Simulation summary

Calculations on Hf3SiO8 (I-42m, #121) with PBEsol yield a hole eff. mass (directional harmonic avg.) of 2.056 m_e.
With PBEsol, we obtain for Sn3Ge3N8 (R3, #146) a volume of 13.0 Å³ per atom.
Calculations on chromium mononitride (CrN) (I4/mmm, #139) with BLYP yield a total magnetic moment per atom of 0.00 μB per atom.
Calculations on lutetium orthoaluminate (LuAlO3) (P6_3/mmc, #194) with HSE06@PBE yield a calculated E_g^dir of 5.873 eV.